Sc2PtAl8 (P4/mmm) | r²SCAN | resistivity times mean free path along worst axis 33.4 ×10⁻¹⁶ Ω m²
HfTi3P4 (P3m1) | r²SCAN | resistivity times mean free path along worst axis 36.0 ×10⁻¹⁶ Ω m²
VB₃ (Amm2) | r²SCAN | resistivity times mean free path along worst axis 19.8 ×10⁻¹⁶ Ω m²
Mg₁₄CuAl (P-6m2) | r²SCAN | resistivity times mean free path along worst axis 15.5 ×10⁻¹⁶ Ω m²
HfTaFe₂ (P4/mmm) | r²SCAN | resistivity times mean free path along worst axis 14.3 ×10⁻¹⁶ Ω m²
La₂RhGe₆ (P-3m1) | r²SCAN | resistivity times mean free path along worst axis 25.0 ×10⁻¹⁶ Ω m²
La2Pd2Ag3 (C2/m) | r²SCAN | resistivity times mean free path along worst axis 33.1 ×10⁻¹⁶ Ω m²
YNbB₃ (P2₁/m) | r²SCAN | resistivity times mean free path along worst axis 50.1 ×10⁻¹⁶ Ω m²
TiPd₁₂Au₃ (P4/mmm) | r²SCAN | resistivity times mean free path along worst axis 13.5 ×10⁻¹⁶ Ω m² | spin polarisation of current 5 %
CaSc₄Pt₅ (P4/mmm) | r²SCAN | resistivity times mean free path along worst axis 19.8 ×10⁻¹⁶ Ω m²
Ba₂CuZn₃Sn₄ (P-4m2) | r²SCAN | resistivity times mean free path along worst axis 40.6 ×10⁻¹⁶ Ω m²
SrLaAuSi3 (Fmmm) | r²SCAN | resistivity times mean free path along worst axis 32.2 ×10⁻¹⁶ Ω m²
BaLa₂Mg₂In₂ (R-3m) | r²SCAN | resistivity times mean free path along worst axis 169 ×10⁻¹⁶ Ω m²
Sc₆C₂O (Pnnm) | r²SCAN | resistivity times mean free path along worst axis 74.9 ×10⁻¹⁶ Ω m² | spin polarisation of current 74 %
Sr₂Ga₂Si (C2/m) | r²SCAN | resistivity times mean free path along worst axis 110 ×10⁻¹⁶ Ω m²
ScMg₂Sn (P4/mmm) | r²SCAN | resistivity times mean free path along worst axis 18.0 ×10⁻¹⁶ Ω m²
YNiIn₅ (P4/mmm) | r²SCAN | resistivity times mean free path along worst axis 22.0 ×10⁻¹⁶ Ω m²
La₂Ag₅Zn₁₂ (R-3m) | r²SCAN | resistivity times mean free path along worst axis 18.2 ×10⁻¹⁶ Ω m²
ScMgPt₂ (P4/mmm) | r²SCAN | resistivity times mean free path along worst axis 68.3 ×10⁻¹⁶ Ω m²
Ni₅Cu (P4/mmm) | r²SCAN | resistivity times mean free path along worst axis 7.25 ×10⁻¹⁶ Ω m² | spin polarisation of current 44 %
Ir₂HfSi (Cmcm) | r²SCAN | resistivity times mean free path along worst axis 26.3 ×10⁻¹⁶ Ω m²
BaIr₂GaB (I4mm) | r²SCAN | resistivity times mean free path along worst axis 100 ×10⁻¹⁶ Ω m²
La2PtIn (Cmcm) | r²SCAN | resistivity times mean free path along worst axis 25.5 ×10⁻¹⁶ Ω m²
Sr₂Ga₃Al₄Ge (P-4m2) | r²SCAN | resistivity times mean free path along worst axis 112 ×10⁻¹⁶ Ω m²